First-principles data

crystal & method & remark & result \\
\hline
amorphous silicon barium oxynitride (Si0.64Ba0.36O0.447N0.795) & DFT-r2SCAN & a learned potential made the glass & static dielectric constant 11.773 \\
amorphous B0.45N0.45C0.1 (mass density 1.925 g cm⁻³) & r2SCAN+rVV10 & a learned potential made the glass & amorphous limit of thermal conductivity (Cahill–Pohl) at 300 K 1.6 W/mK; high-temperature limit of the Cahill-Pohl minimum thermal conductivity 2.3 W/mK; longitudinal speed of sound 9.56 km/s; vT 5.42 km/s \\